Calculated properties

formula	space group	method	remark	OH adsorption energy (RPA) [eV]
Ag5TlIn7(0 1 1) surface	Imm2	RPA, on RPBE's structures	relaxed again to a volume 9% larger than its try's	-0.06
TmSb(1 0 0) surface	Fm-3m	RPA, on RPBE's structures	-	-0.39